{"compound": "amorphous InGaZnO4 (cooled at 3 K/ps)", "system": "O atom (bonded to 1 In, 1 Ga and 2 Zn; 2.81 Å from the defect) at interstitial H (charge +1; as a hydroxyl; nearest metals Zn at 2.5 Å, Zn at 2.6 Å, In at 2.7 Å, Zn at 2.9 Å and Zn at 3.0 Å)", "method": "HSE06 on r²SCAN geometries", "remark": "such values missed their lab check; a learned potential made the glass", "quadrupole coupling C_Q of ¹⁷O [MHz]": -2.21}